Computed values

crystal, space group, system, theory, remark, result
bare monoclinic HfO2(001), -, "O atom (bonded to Ru, and to O and Hf of the surface) of intact adsorbed RuO4, coverage 0.95 per nm²", r2SCAN ΔSCF on r2SCAN+rVV10 geometries, "not checked against measurements; the surface is metastable, as it has a lower form; a bond of the surface opens", ΔBE_initial(O 1s) vs. O bonded to Ru in RuO4(g) 1.26 eV
"hydroxylated ZnO(10-10) (wurtzite) with 3.0 terminal OH, 3.0 bridging OH and 3.0 H2O per square nanometre", -, "reaction O-H* + Ta(NMe2)5 → O-Ta(NMe2)4* + HNMe2 (first ligand exchange), periodic surface cell, 1.34 nm²", HSE06-D3(BJ)//r2SCAN+rVV10, "r2SCAN+rVV10 missed its lab check on barriers; a barrierless path may exist; the path ends above the lowest product, and the step's own rise may be far lower", "maximum uphill energy along the full pathway through desorption, from any state to any later one 0.75 eV"
fluorinated bixbyite-type Y2O3(111) with 3.1 F atoms/nm² in bridge sites, -, "surface Y atom (bonded to 5 O, and to Cl of the adsorbate; 1.4 Å below the adsorbate-free surface's top heavy atom) beside reacted MoO2Cl2 (split into ClMoO2 (on O and Y) and Cl (on Y)), θ = 0.52 nm⁻²", r2SCAN+rVV10, other products may be lower, length of the shortest yttrium–oxygen bond 2.23 Å; maximum Y–O bond length 2.34 Å; yttrium–chlorine bond distance to the adsorbate 2.94 Å
hydroxylated monoclinic ZrO2(-111) with 4.5 bridging OH per nm², -, "ordered monolayer of the silanetriol C18H40O3Si (O-H* + R-Si(OH)3 → O-Si(OH)2R* + H2O, R = octadecyl), areal density 4.51 nm⁻², 2-molecule supercell", rev-vdW-DF2, this kind of calculation missed its lab check; the silanes aren't cross-linked; includes a rearrangement of the surface, "monolayer thickness (top atom of the uncoated surface to top atom of the molecules, excluding H) 19.4 Å"
splitting of Si(CH3)2(OH)–OSiH3 (a cluster mimicking low-k organosilica) at the Si–O bond by H3PO4 and H3O⁺ acting together in water, -, "1 M pre-complexed etchant, +3 explicit H2O, direct reaction, no adduct formed", LC-ωPBE-D3(BJ)/SMD//B3LYP-D4, this method missed its lab check; the change with temperature is unreliable, log10(k_Eyring/s⁻¹) per bond at 80 °C with 1 mol/L pre-associated etchant -1.5; log10(k_Eyring/s⁻¹) per bond at 160 °C with 1 mol/L pre-associated etchant -0.8
ZrF4 in amorphous form, -, "ligand transfer F* + TiCl4 → Cl* + TiFCl3, which hands Cl to a top Zr atom (originally bonded to 6 F), 1.39 nm^2 surface supercell", r2SCAN+rVV10, one site of one small amorphous model, "ZPE correction to Ea (from the adsorbed state) -0.01 eV; zero-point correction to the apparent activation barrier, measured from the separated reactants 0.03 eV; zero-point correction to the adsorption energy before reaction 0.04 eV; zero-point contribution to the reaction energy with reactants and products both at infinite separation 0.00 eV"
"InGaZnO4 (amorphous, quench rate = 270 K/ps)", -, "interstitial H (charge 0; as H on metal; nearest metals Zn at 1.7 Å, Zn at 1.7 Å, Zn at 2.6 Å, Zn at 2.7 Å and Zn at 3.0 Å)", DFT-HSE06, not checked against measurements; a learned potential made the glass, "energy of this form relative to the mean of the charge states either side, positive when it is never stable, counting only the hydride at -1 2.34 eV"
"V_O–N complex near the interface of SiO2 with Si(001), model 3", -, "located in Si, interface 1 at a distance of 0.3 Å", DFT-HSE06, one site in one model, "net spin magnetic moment in charge state -1 0.00 μ_B; shortest bond length of the N atom, to Si, charge state -1 1.629 Å; net atomic charge on the N atom from IAO population analysis, charge state -1 -1.13 e"
homogeneous gas-phase protolytic reaction between HfCl4 and PH3 producing Hf(PH2)Cl3 and HCl, -, -, transition-state theory with Eckart tunneling on ωB97M-V//ωB97X-D3(BJ), this method missed its lab check on rates, "log10 per-collision reaction probability (HPL, 100 °C) -24.7; log10 per-collision reaction probability (HPL, 200 °C) -20.2; log10 per-collision reaction probability (HPL, 300 °C) -17.2; log10 per-collision reaction probability (HPL, 400 °C) -15.0"
"Mn-doped SiGe (F-43m, 7.3×10²⁰ cm⁻³, 3.12% of Ge sites substituted)", -, "non-SOC calculation, ordered alloy host at its undoped r2SCAN lattice constants, periodic neutral impurity array", HSE06 on r2SCAN geometries, not checked against measurements, cell volume times rms matrix element of the dopant potential between conduction states separated by 0.57 Å⁻¹ and lying 0.04 eV from the band edge 21 eV Å³
"Si–N bond cleavage by water, assisted by acetic acid, in the aqueous phase for the silicon nitride cluster Si(NHSiH3)2(OH)–NHSiH3", -, "3 additional explicit water molecules, 1 M etchant, associative mechanism", LC-ωPBE-D3(BJ)/SMD//B3LYP-D4, this method missed its lab check, "Gibbs energy change ΔG for forming the prereaction complex from the separated reactants at 25 °C 18.3 kJ mol⁻¹; G(TS1) − G(separated reactants) for Si–O bond formation with H transfer at 25 °C 60.2 kJ mol⁻¹; free energy ΔG of the reaction intermediate referenced to infinitely separated reactants (adduct, 25 °C) 27.3 kJ mol⁻¹; G(product complex) − G(separated reactants) at 25 °C -9.5 kJ mol⁻¹"
gaseous RhCl(CO)3, -, name: tricarbonylchlororhodium, binary-encounter-Bethe (BEB) theory on G0W0 levels//ωB97X-D3(BJ), not checked against measurements, maximum total ionisation cross section by electron impact 18.2 Å²; E(σ_max) for electron-impact ionization 83 eV
zinc-blende ZnS, F-43m, interstitial Li, r2SCAN with HSE06 band edges + a hydrogenic model with r2SCAN's band mass, a lower state may be missing; the host's gap may be too narrow, (1+/0) thermodynamic transition level above the valence band edge 3.34 eV; (1+/0) thermodynamic transition level below the conduction band edge 0.04 eV
CH3CH(CH3)OH* → CH3CH(CH3)O* + H* on Ru(0001) at a DMBD precoverage of 1.3 nm⁻², -, "1.59 nm² cell, dmbd: 2,3-dimethylbutadiene", harmonic transition-state theory on rev-vdW-DF2, "this method missed its lab check on clean surfaces' barriers; any barrier to entering the layer is left out; may be too fast, as any rise to the separated fragments isn't counted", log10 of the unblocked reaction probability per gas-surface encounter at 300 °C (no blocking by the layer) -0.3
3C-silicon carbide, F-43m, "C-site Sn (SnC), defect charge +2, spin moment 2 μB, concentration 1·10²⁰ cm⁻³, neglecting scattering by free electrons and holes", PBEsol (partly with r2SCAN force constants) + T-matrix and Boltzmann transport, "the same calculation in r2SCAN missed its lab check on dopants that give free carriers; the defect's scattering is probably a little low; leaves out scattering by the defect's spin or reorientation; may not be converged in the phonon mesh; rough, as its electronic state depends on the k-points", lattice thermal conductivity at 300 K with a boundary scattering length of 20 nm 25.7 W m⁻¹ K⁻¹; lattice thermal conductivity at 300 K with a boundary scattering length of 100 nm 49.7 W m⁻¹ K⁻¹; lattice thermal conductivity at 300 K with a boundary scattering length of 1000 nm 72.5 W m⁻¹ K⁻¹
CoSi (cobalt monosilicide), P2_13, "free-standing (110) nanofilm (thickness 0.62 nm), 12-layer slab, both surfaces Si-terminated, cut 0.58 Å above the underlying Co/Si layer, ordered F overlayer at 3.7 atoms/nm² on the upper surface only", PBEsol on rescaled r2SCAN geometries, not checked against measurements, "adsorption energy per F atom relative to ½ F2 (negative = bound, no ZPE) -3.81 eV"
clean Mo(110), -, "band of the antisymmetric deformation of CH3 bonded to three Mo (the higher in wavenumber of 2 such; one mode per cell) at the reacting site after the step GaMe3 → GaMe2* + Me*, supercell cross-section 1.1 nm²", DFT-PBEsol, such values missed their lab check in r2SCAN+rVV10; the product may have lower forms, harmonic vibrational frequency 1228 1/cm
"amorphous mixed oxide of indium, gallium and zinc in the atomic proportions 1:3:6", -, "O atom (bonded to 2 Ga; to 2 Ga and 1 Zn without the defect; 2.51 Å from the defect) at an O vacancy (charge +2; the missing O was bonded to 2 Ga and 1 Zn; nearest metals Ga at 1.8 Å, Zn at 1.9 Å, Ga at 2.7 Å, In at 3.1 Å and Zn at 3.1 Å)", HSE06 on r2SCAN geometries, such values missed their lab check; a learned potential made the glass, oxygen-17 quadrupolar coupling C_Q 5.82 MHz
"indium zinc oxide (amorphous, 2 In per 1 Zn)", -, "O atom (bonded to 2 In and 2 Zn; 2.74 Å from the defect) at an O vacancy with one H 4.4 Å away (charge -1; as H on metal; the missing O was bonded to 2 In and 2 Zn; the metals nearest to the vacant site are In at 1.8 Å, In at 2.0 Å, Zn at 2.2 Å, Zn at 3.2 Å and In at 3.5 Å)", DFT-r2SCAN, "such values missed their lab check; a learned potential made the glass; the structure isn't a minimum in HSE06; it may ionize in a larger cell; metals trap two of the electrons, and in HSE06 such forms are almost never as stable as charge +1", oxygen-17 quadrupolar coupling C_Q -1.74 MHz; η (EFG) 0.33
SiO2 on (001)-oriented Si0.5Ge0.5 strained to match the silicon lattice, -, "O vacancy (charge 0; 0.7 Å into the amorphous SiO2 from the interface; nearest its centre are Si at 1.3 Å, Si at 1.4 Å and O at 2.4 Å) in a stack", PBEsol on HSE06 geometries, atoms' shifts narrowly missed their lab check; one small model of the interface; the alloy is an ordered stand-in, "defect-induced Si 2p BE shift in the initial-state approximation (one atom, 1.3 Å from the defect center) 0.01 eV; defect-induced Si 2p BE shift in the initial-state approximation (one atom, 1.4 Å from the defect center) -0.08 eV; defect-induced O 1s BE shift in the initial-state approximation (one atom, 2.4 Å from the defect center) 0.08 eV; defect-induced ΔEB(O 1s) (initial state, one atom 2.5 Å from the defect center, lower of 2 distinct values there) -0.01 eV; initial-state O 1s BE shift due to the defect for the atom with the higher of 2 distinct values 2.5 Å from its center 0.06 eV; defect-induced O 1s BE shift in the initial-state approximation (one atom, 2.6 Å from the defect center) 0.04 eV"
wurtzite AlN with In on 16.7% of the cation sites and La on 16.7% of the cation sites, -, "stress-free, one quasi-random Al32In8La8N48 cell, uniform polarization reversal through the layered hexagonal structure", r2SCAN+rVV10, this method missed its lab check; real films switch at far lower fields, "intrinsic coercive field from the maximum slope of the switching path, forward 33.2 MV/cm; intrinsic coercive field from the maximum slope of the switching path, backward 37.7 MV/cm"
PtAl2 (platinum dialuminide), Fm-3m, Pt-site Fe (FePt), RPBE on r2SCAN geometries, not checked against measurements, solution energy of Fe relative to bulk Fe and bulk Pt 2.63 eV
one Cl atom on free-standing graphene with a divacancy, -, at the transition state for passing through, RPBE-D3(0) on r2SCAN+rVV10 geometries, bonds of the sheet break open, total m_spin 1 μ_B
TiAl3 (titanium trialuminide), I4/mmm, "bromine trapped by the titanium vacancy, Br coordinated by 3 Ti and 9 Al, one Al displaced from its site onto the Ti sublattice, vacancy formation energy included, Br referenced to Br2 gas and removed Ti to elemental Ti", PBEsol on rescaled r2SCAN geometries, not checked against measurements, dissolution energy neglecting zero-point vibrations 3.12 eV; impurity solution energy after r2SCAN zero-point correction 3.14 eV
SiH2Cl2 adsorbed on bare IrO2(110), -, "coverage 0.83 per nm², intact", r2SCAN+rVV10, "the thin slab distorts; at best metastable, as a reacted form is lower in r2SCAN+rVV10", "Bader charge on the adsorbate (net, positive for electron loss) 0.29 e; ΔWF on adsorption -1.13 eV"
the reactant complex of the gas-phase protolysis Nb(OH)2Cl3 + H2O → Nb(OH)3Cl2 + HCl, -, singlet, PBE0-D3(BJ)//ωB97X-D3(BJ), not checked against measurements, 298 K enthalpy referenced to the isolated reactants -59.1 kJ mol⁻¹
clean W(110), -, "ordered monolayer of the thiol C18H38S (R-SH → RS* + ½ H2, R = octadecyl)", BEEF-vdW on rev-vdW-DF2 geometries, this kind of calculation missed its lab check, "most favourable monolayer density in terms of energy per molecule (of 3.54, 4.04 and 4.72) 3.54 molecules/nm²"
amorphous In-Ga-Zn oxide (In:Ga:Zn = 1:4:1), -, "Zn atom (neighbours O at 1.85, 1.97, 1.99 and 2.07 Å; nearest metal Ga at 2.79 Å), defect-free, quenched sample 7", r2SCAN ΔSCF, not checked against measurements; a learned potential made the glass, Zn 2p core-level binding energy shift relative to the Zn average in the defect-free film 0.21 eV
dicobalt hexacarbonyl tert-butylacetylene adsorbed on bare In0.5Ga0.5As(110), -, "intact molecule, surface coverage 0.51 nm^-2", RPBE-D3//r2SCAN+rVV10, the same calculation in r2SCAN+rVV10 missed its lab check; the alloy is an ordered stand-in, E_ads (negative for stable adsorption) -0.61 eV
β-silicon nitride, P6_3/m, "vacancy-Ti pair (VN–TiSi), nitrogen site having 3 silicon neighbours, mean distance 1.74 Å, excess of spin-up over spin-down worth 1 μB at charge -2 and 2 μB at charge -3", DFT-r2SCAN, the spin is unsure, mass-weighted structural difference ΔQ = (Σ mi ΔR_i²)^½ between charge states -2 and -3 1.31 amu^½ Å; maximum atomic displacement between charge states -2 and -3 0.12 Å
hydrogen-terminated germanium (111) with one hydrogen atom on every surface atom, -, "band of the umbrella of CH3 bonded to N (mixed with the antisymmetric deformation of CH3 bonded to N; 6 modes per cell) at the reacting site after the step Ge-H* + Hf(NMe2)4 → Ge-Hf(NMe2)3* + HNMe2, supercell cross-section 1.2 nm²", DFT-PBEsol, not checked against measurements; the product may have lower forms, "integrated IR absorption intensity per cell, polarised along the surface normal 8.1 km/mol"
unsupported ultrathin film of rutile-phase SnO2 (P42/mnm) consisting of 2 cation planes parallel to (101), -, nothing adsorbed on either face, one-shot HSE06 on r2SCAN+rVV10 orbitals and geometries, not checked against measurements; the k-mesh can miss a band edge, "electron affinity (EA) based on the bulk conduction band edge, averaged over the top and bottom surfaces 5.92 eV"